DFT results

Within r2SCAN, interstitial H (H_i) in tetragonal LiCaPd (P4/nmm) is found to have a binding energy of a single interstitial H atom of 0.46 eV, a relaxation volume of one H interstitial of 2.3 Å3 and a ΔM_tot of the cell on adding one H atom of 0.00 μ_B. Within r2SCAN, interstitial H (H_i) in monoclinic W35C36 (Cm) is found to have a binding energy of a single interstitial H atom of 1.12 eV, a relaxation volume of one H interstitial of 0.6 Å3 and a ΔM_tot of the cell on adding one H atom of 0.00 μ_B. Within r2SCAN, interstitial H in Sc3Zr4Pd4 (I4/mmm) is found to have a binding energy of a single interstitial H atom of 1.08 eV, a relaxation volume of one H interstitial of 2.1 Å3 and a ΔM_tot of the cell on adding one H atom of -0.81 μ_B. Within r2SCAN, interstitial H in InHf4N3 (P63/mmc) is found to have a binding energy of a single interstitial H atom of -0.27 eV, a relaxation volume of one H interstitial of 2.2 Å3 and a ΔM_tot of the cell on adding one H atom of 0.00 μ_B. Within r2SCAN, interstitial H (H_i) in tetragonal NiZnAs (P-42m) is found to have a binding energy of a single interstitial H atom of -0.82 eV, a relaxation volume of one H interstitial of 3.7 Å3 and a ΔM_tot of the cell on adding one H atom of 0.00 μ_B. Interstitial H (H_i) in tetragonal Be2GeSiAs4 (I-4) was studied in r2SCAN+rVV10, where its binding energy of a single interstitial H atom equals -1.76 eV, its relaxation volume of one H interstitial equals 5.3 Å3 and its ΔM_tot of the cell on adding one H atom equals 0.00 μ_B. Within r2SCAN, interstitial H in Zr2Pd9Hg (P4/mmm) is found to have a binding energy of a single interstitial H atom of 0.24 eV, a relaxation volume of one H interstitial of 2.2 Å3 and a ΔM_tot of the cell on adding one H atom of 0.00 μ_B. Within r2SCAN, interstitial H (H_i) in cubic Hf3NbFe4Sn4 (P-43m) (remark: in a cell of 12 atoms) is found to have a binding energy of a single interstitial H atom of 0.02 eV and a relaxation volume of one H interstitial of 0.1 Å3. Within r2SCAN, interstitial H (H_i) in hexagonal SrRh6As4 (P-6m2) is found to have a binding energy of a single interstitial H atom of -0.75 eV, a relaxation volume of one H interstitial of 4.7 Å3 and a ΔM_tot of the cell on adding one H atom of 0.00 μ_B. Within r2SCAN, interstitial H (H_i) in monoclinic Na9CaZr24N36 (P2/m) is found to have a binding energy of a single interstitial H atom of 2.02 eV, a relaxation volume of one H interstitial of -1.6 Å3 and a ΔM_tot of the cell on adding one H atom of 0.00 μ_B. Within r2SCAN, interstitial H in Y10Pt5Sn (P4/nbm) is found to have a binding energy of a single interstitial H atom of 1.17 eV, a relaxation volume of one H interstitial of 1.1 Å3 and a ΔM_tot of the cell on adding one H atom of -0.96 μ_B. Interstitial H (H_i) in cubic MgTe (F-43m) was studied in r2SCAN+rVV10, where its binding energy of a single interstitial H atom equals -1.89 eV, its relaxation volume of one H interstitial equals 1.2 Å3 and its ΔM_tot of the cell on adding one H atom equals 1 μ_B.